Simulation summary

Sr2CoGe (R3m), uniaxially strained by +1% along [0001] by r²SCAN+rVV10 => density of states within about 0.2 eV of the Fermi energy 0.990 states/eV per atom, E_strain 0.399 meV per atom, axial stress under uniaxial loading (tensile positive) 0.444 GPa
NbSn2S6 (R-3) by rVV10 => density of states within about 0.2 eV of the Fermi energy 0.308 states/eV per atom, Voigt–Reuss–Hill shear modulus 19.91 GPa, Young's modulus (Voigt–Reuss–Hill average) 50.64 GPa, elastic stiffness constant C11 111.6 GPa, elastic stiffness constant C12 34.56 GPa, elastic stiffness constant C13 17.69 GPa
BaRhTeO6 (P312) by WC (remark: doubtful: the average over energy may be far from the value at the Fermi level itself, and can even change the other way) => density of states within about 0.2 eV of the Fermi energy 0.552 states/eV per atom
SrAg6As2 (P4/mmm), at 12 GPa by OFR2 => density of states within about 0.2 eV of the Fermi energy 0.333 states/eV per atom
VNi3Se4 (P-42m) by optB88-vdW => density of states within about 0.2 eV of the Fermi energy 1.056 states/eV per atom
Cu2Te (copper(I) telluride) (P4/nmm) by r²SCAN+D3(BJ) => density of states within about 0.2 eV of the Fermi energy 0.227 states/eV per atom, E − E(C2/m) 83.86 meV per atom
CoGeO2 (Cm) by rev-vdW-DF2 (remark: not the ground state) => density of states within about 0.2 eV of the Fermi energy 0.298 states/eV per atom, largest on-site spin moment 0.886 μ_B
ordered FeSn0.5Si0.5 (P4/mmm), lattice parameters set to Fe2GaSi values by vdW-DF2 => density of states within about 0.2 eV of the Fermi energy 0.366 states/eV per atom, mean carrier speed at the Fermi energy 2.858 10⁵ m/s
ZrRhGa (P-6m2) by r²SCAN+SOC => density of states within about 0.2 eV of the Fermi energy 0.629 states/eV per atom, mean carrier speed at the Fermi energy 4.758 10⁵ m/s, E − E(P-62m) 103.2 meV per atom
Cu8Ge (I4/mmm) by BLYP => density of states within about 0.2 eV of the Fermi energy 0.271 states/eV per atom
V2Ir5Mn (Amm2) by DFT-PBEsol => density of states within about 0.2 eV of the Fermi energy 0.621 states/eV per atom, near-E_F spin polarization -23.03 %, largest on-site spin moment 1.806 μ_B
TiIn2AlO6 (R3), -1% (0001) biaxial strain by DFT (LDA) => density of states within about 0.2 eV of the Fermi energy 0.509 states/eV per atom, near-E_F spin polarization 90.99 %, largest on-site spin moment 0.685 μ_B
LuMg2La (Fm-3m) by hybrid DFT (HSE06) => density of states within about 0.2 eV of the Fermi energy 0.776 states/eV per atom, mean carrier speed at the Fermi energy 4.613 10⁵ m/s
CaPd2GeSi (P4/nmm) by rVV10 => density of states within about 0.2 eV of the Fermi energy 0.517 states/eV per atom
ZrTiSn2Se2 (P4mm), pressurized to 2 GPa by DFT (r2SCAN) => density of states within about 0.2 eV of the Fermi energy 0.364 states/eV per atom
Mn4Fe3Al (Immm) by MVS => density of states within about 0.2 eV of the Fermi energy 0.982 states/eV per atom, near-E_F spin polarization 18.26 %, largest on-site spin moment 2.946 μ_B
IrBr2I2 (Cmmm) by HSE06+D3(BJ) => density of states within about 0.2 eV of the Fermi energy 0.698 states/eV per atom
Mo2IrAg2Pt3 (Pmm2), uniaxially strained by -2% along [001] by DFT-PBEsol => density of states within about 0.2 eV of the Fermi energy 0.901 states/eV per atom, E_strain 4.988 meV per atom, axial stress under uniaxial loading (tensile positive) -5.495 GPa
W3Co2Al3 (P-62m), +2.4% (11-20) biaxial strain, out-of-plane dimension fixed by HISS => density of states within about 0.2 eV of the Fermi energy 0.339 states/eV per atom, E_strain 26.02 meV per atom, average in-plane stress (σ_xx + σ_yy)/2 (tensile > 0) 11.82 GPa
UCo4Sn (F-43m), uniaxial [111] strain of +1.5%, laterally clamped by HISS => density of states within about 0.2 eV of the Fermi energy 0.475 states/eV per atom, E_strain 3.083 meV per atom, axial stress under uniaxial loading (tensile positive) 4.883 GPa
Ba2RuPbS6 (P4/mmm), pressurized to 2 GPa by mBEEF => density of states within about 0.2 eV of the Fermi energy 0.378 states/eV per atom, largest on-site spin moment 1.995 μ_B
FeRh2Al3 (P4/mmm), [100]–[001] shear strain: +5.4% by hybrid DFT (HSE06) => density of states within about 0.2 eV of the Fermi energy 0.153 states/eV per atom
Pt2In3 (P-3m1), uniaxially strained by -1% along [11-20] by vdW-DF => density of states within about 0.2 eV of the Fermi energy 0.259 states/eV per atom
HfAu4Ag (C2/m) by DFT-PBEsol => density of states within about 0.2 eV of the Fermi energy 0.428 states/eV per atom